First-principles data

SrZnO2 (strontium zincate) (#62) (at 12 GPa) was studied in rigid-ion Morse (force field), where its lowest ω_opt(Γ) (< 0 if imaginary) equals 82.95 cm-1. Within r²SCAN, SrH2PbO2BrCl (#8) (+2% uniaxial strain along [100]) is found to have a lowest ω_opt(Γ) (< 0 if imaginary) of 48.66 cm-1, an average ε_∞ of 3.505 and a directionally averaged long-wavelength refractive index of 1.872. NaScCdCl6 (P3) was studied in PBEsol, where its lowest ω_opt(Γ) (< 0 if imaginary) equals 28.37 cm-1, its average ε_∞ equals 4.237, its directionally averaged long-wavelength refractive index equals 2.058 and its refractive index difference n_e − n_o equals 0.132. In4AlSb3P2 (#8) (+1% biaxial strain in the (001) plane) was studied in PET-OMAD-S (machine-learned potential), where its lowest ω_opt(Γ) (< 0 if imaginary) equals 38.36 cm-1. In5N2PAs2 (#160) was studied in r²SCAN, where its lowest ω_opt(Γ) (< 0 if imaginary) equals 33.16 cm-1. HfSiO4 (hafnium(IV) silicate) (#125) was studied in r2SCAN+D3(BJ)-ATM, where its lowest ω_opt(Γ) (< 0 if imaginary) equals 126.5 cm-1, its average ε_∞ equals 4.123, its directionally averaged long-wavelength refractive index equals 2.031 and its refractive index difference n_e − n_o equals -0.066. Experiment gives HfSiO4 (phase not stated) an electronic permittivity of 3.8. InS (indium(II) sulfide) (#58) was studied in r2SCAN+D3(BJ), where its lowest ω_opt(Γ) (< 0 if imaginary) equals 41.79 cm-1, its average ε_∞ equals 8.362 and its directionally averaged long-wavelength refractive index equals 2.892. Ba2HgO2Br2 (C2/m) (-1.2% uniaxial strain along [001]) was studied in r²SCAN, where its lowest ω_opt(Γ) (< 0 if imaginary) equals 62.85 cm-1, its average ε_∞ equals 3.637 and its directionally averaged long-wavelength refractive index equals 1.907. KCuC2 (#123) was studied in r²SCAN, where its lowest ω_opt(Γ) (< 0 if imaginary) equals 64.20 cm-1. Within r²SCAN, Sn4SSe2Te (#65) is found to have a lowest ω_opt(Γ) (< 0 if imaginary) of -61.66 cm-1. Within r²SCAN, Cu3N (Pm-3m) (+3% uniaxial strain along [111]) is found to have a lowest ω_opt(Γ) (< 0 if imaginary) of 82.82 cm-1. HfIn3N4 (#221) (-0.8% biaxial strain in the (110) plane) was studied in PBEsol, where its lowest ω_opt(Γ) (< 0 if imaginary) equals 104.5 cm-1.